With r2SCAN ΔSCF on r2SCAN+rVV10 geometries, we obtain for a surface W atom (bonded to 10 W, and to F of the adsorbate; 0.1 Å above the adsorbate-free surface's top heavy atom; one of 4 alike) beside reacted CF3 (split into CF (on W) and 2 × F (on W)) on bare W(110) (coverage 0.88 per nm²) (remark: its lab check passed, but had no case like this; other products may be lower) a W 4f7/2 core-level binding energy (CLBE, Fermi-level reference, aligned to one measured peak) of 31.39 eV, an E_B(W 4f7/2) − E_B(substrate W 4f7/2) of 0.00 eV, an initial-state contribution to the W 4f7/2 core-level shift relative to the substrate peak of 0.17 eV and a W 4f7/2 XPS shift due to final-state effects, measured from the substrate's own peak of -0.17 eV.